DFT results

## diamond cubic Si [Fd-3m, No. 227], oxygen in an interstitial position complexed with substitutional nitrogen (O_{i}–N_{Si}), charge 0, spin 1/2, about C1 symmetry, nucleus: Si with 4 Si at 2.35 to 2.36 Å, 5.84 Å from the atom with the most spin
r2SCAN on HSE06 geometries results
remark: the isotropic part lacks core polarization
Si-29 contact hyperfine constant: -20.1 MHz
axial component b of the ²⁹Si hyperfine tensor (A∥ = a + 2b): -2.12 MHz

## bare (0001) face of ruthenium, reaction Hf(NEtMe)4 → Hf(NEtMe)3* + NEtMe* (Hf(NEtMe)4 = tetrakis(ethylmethylamido)hafnium) at a full inhibitor layer of butylphosphonic acid (bound by BuPO3H2 → PC4H10O3* + ½ H2; 5.7 per nm²), less one molecule per cell,, in-plane cell area 1.57 nm², pressure of the gas 10 Pa
transition-state theory on optB88-vdW//r2SCAN+rVV10 results
remark: not checked against measurements; a surface atom is drawn up, over an unknown barrier; from a constrained structure, not a true saddle; the reference layer relaxed to a lower form; with estimated vibrations
log10 of the rate constant from the adsorbed state in s⁻¹ at 250 °C: -51.6

## amorphous Al2O3 surface bearing 7.2 OH groups per nm², reaction O-H* + BuCHCH2 → O-(BuCHCH2·H)* (BuCHCH2 = 1-hexene), in-plane cell area 1.11 nm², pressure of the gas 10 Pa
transition-state theory on rev-vdW-DF2//r2SCAN+rVV10 results
remark: this method missed its lab check on sticking probabilities; one patch of a glass that a learned potential made; the slab has a lower form
Arrhenius activation energy referenced to the adsorbed state at 250 °C: 1.32 eV
log10 of the rate constant from the adsorbed state in s⁻¹ at 250 °C: -2.3
log k_b (base 10, backward reaction, s⁻¹) at 250 °C: -1.1
log10 of the forward rate per site in s⁻¹ at 250 °C, ignoring the reverse reaction: -9.2

## amorphous InGaZnO4 of low density (4.75 g/cm³), O atom (bonded to 1 In, 1 Ga and 2 Zn; 2.93 Å from the defect) at an O vacancy holding one H (charge +1; as H on metal; the missing O was bonded to 2 In and 1 Zn; nearest metals In at 1.7 Å, In at 2.4 Å, Ga at 3.1 Å, Zn at 3.3 Å and In at 3.6 Å)
HSE06 on r2SCAN geometries results
remark: such values missed their lab check; a learned potential made the glass
¹⁷O quadrupole coupling C_Q (eQV_zz/h): 3.16 MHz

## gas-phase dissociative electron attachment e⁻ + BMe2Et → BMeEt + CH3⁻
CCSD(T)//ωB97X-D3(BJ) results
remark: not checked against measurements
thermochemical threshold at 0 K: 4.34 eV

## amorphous indium zinc oxide with an atomic In:Zn ratio of 2:1, Zn atom (neighbours O at 1.93, 2.02 and 2.03 Å; H at 1.63 Å; nearest metal Zn at 2.88 Å; 1.63 Å from the defect) at interstitial H (charge -1; as H on metal; nearest metals Zn at 1.6 Å, In at 2.1 Å, In at 3.1 Å, In at 3.6 Å and Zn at 3.6 Å)
LAK on r2SCAN geometries results
remark: such values missed their lab check; a learned potential made the glass; usually not the lowest form at this charge
⁶⁷Zn quadrupole coupling C_Q (eQV_zz/h): 20.2 MHz
EFG tensor asymmetry: 0.53

## chlorinated m-HfO2(-111) with 2.3 terminal and 6.9 bridging Cl per nm², etch step *HfCl2 + HCl(g) → *HfCl2-Cl + H (on 1 O) (HCl splitting its H-Cl bond), at a site where one Hf atom starts bonded to O at 1.98, O at 2.03, O at 2.06, O at 2.17, O at 2.31, Cl at 2.42, Cl at 2.73 Å, 1.31 nm² cell
HSE06-D3(BJ)//r2SCAN+rVV10 results
remark: not checked against measurements; includes the strain of a crowded layer
activation energy from the adsorbed state: 2.17 eV
relative energy of the transition state, with the separated reactants as zero: 1.85 eV
barrier height for the reverse reaction: 0.19 eV
overall activation barrier (maximum energy increase from any state to a subsequent one): 2.17 eV

## Rh_3 cluster on α-cristobalite SiO2(101) (4.9 Si-H/nm²), lowest energy found, reactions with the surface allowed
r2SCAN+rVV10 results
remark: it reacts with the surface, and a lower structure may well be missing
closest Rh···Rh contact within the cluster: 2.44 Å
shortest bond length to surface H: 1.52 Å
cluster charge by Bader (QTAIM) partitioning: -1.19 e
net spin magnetization of the cluster by Hirshfeld partitioning: 1.1 μ_B
cluster/support interaction energy with the isolated cluster kept at its adsorbed geometry (positive for attraction): 6.76 eV

## H_i in a-In-Ga-Zn-O (In:Ga:Zn = 4:2:3), sample #3 (168 atoms), Fermi level at the CBM, relative to ½H2
DD-PBE0 results
remark: a learned potential made the glass; the activation energy is too high, to judge by measurements; corrected for the glass's own relaxation
E_f + E_m (lowest formation energy, long-range migration barrier), q = +1: 0.47 eV

## adsorbate-free Mo (110) facet, S atom (bonded to H and C, and to 2 Mo of the surface) of intact adsorbed HexSH, areal coverage of 0.89 per square nanometer
r2SCAN ΔSCF on r2SCAN+rVV10 geometries results
remark: its lab check passed, but had no case like this; at best metastable, as a reacted form is lower
S 2p3/2 binding energy (referenced to the Fermi level, calibrated to one measured line): 164.06 eV

## Si–N bond scission in aqueous Si(CH3)2(NH2)-NHSiH3, a molecular model of SiCN, by H2O with the aid of H3PO4, 3 added explicit waters, c(etchant) = 1 mol/L, along the associative path
LC-ωPBE-D3(BJ)/SMD//B3LYP-D4 results
remark: this method missed its lab check
G_rel of the reactant complex (RC) at 25 °C, with the infinitely separated reactants set to zero: -25.2 kJ/mol
relative Gibbs energy of TS1 (Si-O formation, 25 °C, separated reactants taken as zero): 15.2 kJ/mol
Gibbs free energy of the first intermediate (adduct) relative to the separated reactants at 25 °C: -0.1 kJ/mol
ΔG(TS2, 2 H transfers) vs. separated reactants at 25 °C: 14.0 kJ/mol
second-intermediate free energy referenced to the free reactants (adduct, 25 °C): -35.7 kJ/mol
ΔG‡ for Si-N bond cleavage via TS3 measured from the separated reactants at 25 °C: -20.8 kJ/mol

## SiH2Cl2* dissociation to SiHCl2* + H* over Cl-precovered (10.3 nm⁻²), Si-terminated C54-TiSi2(111), lateral cell area: 1.36 nm²
rev-vdW-DF2 results
remark: the layer has a lower arrangement that the search missed; the surface itself rearranges; counts from the reactant's rearranged layer; the top may be too high, as its layer is in a higher form than the reactant's; may include a further rebuilding of the surface
d(Si–H) at the transition state for the bond being cleaved: 1.97 Å
magnitude of the TS imaginary frequency with the slab atoms held fixed: 505 cm^-1
transition-state net Bader charge of the adsorbate: -0.27 e
ZPE correction to E_a,fwd: -0.07 eV

## gas-phase silylation RhCp(CO)2 + SiH4 → Rh(SiH3)(CO)2 + CpH
PW6B95-D3(BJ)//ωB97X-D3(BJ) results
remark: not checked against measurements; a lower saddle may exist
enthalpy change at 298 K from the separated reactants to the singlet activated complex of step 1 of 2: 132.4 kJ/mol